Simulation summary

Co8Sn (I4/mmm) by r²SCAN -> bulk modulus B 180 GPa